DFT results

Task: estimate the r²SCAN+rVV10 result for initially bare α-quartz SiO2(0001), closed by siloxane bridges, after adsorbing 1.4 HF per nm² (1.44 nm² cell) (remark: a rebuilt layer, which a real surface needn't reach).
Answer: mean net atomic charge (Bader) of added F with 1 Si neighbours -0.86 e and ⟨d(F–Si)⟩ for added F bonded to 1 Si 1.566 Å

Task: estimate the harmonic transition-state theory on optB88-vdW//rev-vdW-DF2 result for the reaction Cu(acac)* → Cu(CH3C(O)CHC(CH2)O)* + H* on Al-terminated θ-CuAl2(001) (acac: acetylacetonate) (remark: the same calculation in rev-vdW-DF2 missed its lab check on barriers; the surface itself rearranges).
Answer: log10(kf/s⁻¹) at 200 °C -0.9, log10(kf/s⁻¹) at 300 °C 1.6, log10(kf/s⁻¹) at 400 °C 3.5 and log10 of the site-normalized backward rate constant in s⁻¹ at unit coverages, 300 °C 4.8

Task: estimate the optB88-vdW//rev-vdW-DF2 result for the reaction Ni(tmeda)Cl2* + SiI3* → Ni(tmeda)Cl* + SiClI3* on Ni-terminated δ-Ni2Si(100) (axes b < a < c) (tmeda: tetramethylethylenediamine) (remark: the same calculation in rev-vdW-DF2 missed its lab check; close to its periodic image, so may depend on the cell's size; only an estimate, as no saddle converged; further bonds break past the saddle).
Answer: activation energy Ea (reference: reactants adsorbed separately) 0.81 eV

Task: estimate the LAK result for Heusler Pd2ZrAl (space group Fm-3m) (r2SCAN structure) (remark: the lattice has imaginary phonons at 295 K in one or more functionals).
Answer: average Fermi velocity 4.61 ×10⁵ m/s

Q: What does optB88-vdW//rev-vdW-DF2 give for *MoOCl4 → *MoOCl3 + *Cl on Mo(110) predosed with silicon to 10.7 atoms nm⁻² (surface cell area 1.12 nm²) (remark: the same calculation in rev-vdW-DF2 missed its lab check on clean surfaces' barriers; the clean surface's value is doubtful)?
A: The change in transition-state energy from the clean surface, with both energies relative to the gas is 3.62 eV.

Task: estimate the r²SCAN+rVV10 result for a surface Si atom (bonded to 2 Si and Ge, and to N of the adsorbate; 0.6 Å below the adsorbate-free surface's top heavy atom) beside intact adsorbed pyridine on clean, dimerized Si0.5Ge0.5(100) with p(2x2) dimer buckling (coverage = 0.82/nm2) (remark: one random arrangement of the alloy).
Answer: length of the shortest silicon–silicon bond 2.36 Å, longest Si–Si bond length 2.37 Å, d_Si-Ge 2.52 Å and substrate–adsorbate bond distance d(Si–N) 1.89 Å

Task: estimate the HSE06 result for a substitutional molybdenum impurity at the hafnium site in baddeleyite-type hafnium oxide (charge -3, spin 1/2, about C1 symmetry, nucleus: O with 2 Hf at 1.95 to 1.99 Å and 1 Mo at 2.04 Å, 2.04 Å from the atom with the most spin) (remark: this charge is never the stable one).
Answer: oxygen-17 hyperfine interaction tensor eigenvalue closest to zero 2.67 MHz, ¹⁷O principal hyperfine coupling constant (middle by magnitude) 7.52 MHz, ¹⁷O A-tensor eigenvalue of largest magnitude -18.8 MHz and core contribution to the ¹⁷O Fermi contact term 5.22 MHz

Task: estimate the transition-state theory on rev-vdW-DF2//r²SCAN+rVV10 result for the reaction HfCp(NMe2)3 → C11H22HfN3* + H* (by C-H scission; HfCp(NMe2)3 = (cyclopentadienyl)tris(dimethylamido)hafnium) at a full inhibitor layer of acetylacetone (enol) (bound by Hacac → C5H7O2* + ½ H2; 2.5 per nm²) on clean Ru(0001) surface (surface cell area 1.57 nm², p = 10 Pa) (remark: not checked against measurements; assumes that the H is carried off; the inhibitors move aside, over an unknown barrier; with estimated vibrations).
Answer: log10 of the site-normalized net reaction rate in s⁻¹ at 150 °C, with competing channels neglected -12.3, log10 of the site-normalized net reaction rate in s⁻¹ at 250 °C, with competing channels neglected -11.3 and log10 of the site-normalized net reaction rate in s⁻¹ at 350 °C, with competing channels neglected -10.6

Task: estimate the ωB97M-V/C-PCM//B3LYP-D4 result for the rupture of the Ge–H bond in GeH(GeH3)2-H (a cluster representing germanium) on reaction with HF2⁻ in aqueous medium (adduct-free direct pathway, 1 M etchant, 2 added explicit waters) (remark: this method missed its lab check; the change with temperature is unreliable; ωB97M-V's barriers for Ge and SiGe are far above those from measured etch rates).
Answer: decadic logarithm of the Eyring–Polanyi rate per bond in s⁻¹ at 80 °C with etchant at 1 mol dm⁻³ -9.5

Task: estimate the LAK result for η2-CuAl (space group #12) (r²SCAN geometry, b < c < a setting).
Answer: ρ×λ figure of merit (constant mean free path, from the isotropic average of the conductivity tensor) 12.3 ×10⁻¹⁶ Ω m²

Q: What does rev-vdW-DF2 give for the reaction TiI4* → TiI3* + I* on N/Ti-terminated TiN(100) (remark: DFT didn't follow the whole path)?
A: The TS Ti···I distance (bond cleavage) is 2.71 Å, the imaginary frequency of the transition state (magnitude, rigid slab) is 25 1/cm, the net Bader charge of the adsorbate at the transition state is -0.73 e and the zero-point energy correction to the forward activation energy is 0.00 eV.

Q: What does a collision-limit estimate on ωB97M-V//PBE0-D3(BJ) give for the gas-phase reaction Al(CF3)Cl2 → Al(CF3)Cl + Cl (remark: not checked against measurements)?
A: The log10 of the upper limit to the high-pressure-limit rate constant (s⁻¹) at 200 °C is -37.4, the log10 of the upper limit to the high-pressure-limit rate constant (s⁻¹) at 300 °C is -27.9 and the log10 of the upper limit to the high-pressure-limit rate constant (s⁻¹) at 400 °C is -21.3.

Task: estimate the PBEsol result for rutile TiO2 with 1 Al for Ti and 1 interstitial H in 8 formula units (lowest arrangement found, stress-free, space group P1, the ideal rutile cell's axes a ≤ b) (remark: the same calculation in PBEsol on the r2SCAN+rVV10 structure missed its lab check).
Answer: high-frequency dielectric constant along a 6.37, optical dielectric constant along the b axis 6.45 and high-frequency relative permittivity parallel to the c axis 7.46

Q: What does HSE06 on r²SCAN+rVV10 geometries give for polar orthorhombic (Pca21) ZrO2 with La on 6.25% of the cation sites, Si on 3.12% of the cation sites and compensating vacancies on 1.56% of the O sites (stress-free, one quasi-random Zr29La2SiO63 cell, lowest unconstrained path found for polarization reversal in 32 formula units) (remark: not checked against measurements; its saddle is one of uniform reversal)?
A: The activation barrier for ferroelectric switching is 30.5 meV per formula unit.

Q: What does r²SCAN+rVV10//rev-vdW-DF2 give for the reaction NbCp(CO)4* → Nb(cyclo[CCHCHCHCH])(CO)4* + H* on Si-terminated NbSi2(10-12) (remark: this method puts whole depositions too far uphill; the surface itself rearranges)?
A: The reaction energy for separately adsorbed reactants and products is -0.35 eV.

Task: estimate the ωB97X-D3(BJ) result for the reactant complex (RC) for the abstraction NbF5(g) + CH3(g) → NbF4(g) + CH3F(g) (multiplicity = 2).
Answer: Nb-F internuclear distance for the bond broken in going from reactants to products 1.86 Å, Nb-F MBO (bond broken on reaction) 0.94, r(C–F) for the bond made in the reaction 2.98 Å and Mayer bond order of the C–F bond formed in the reaction 0.00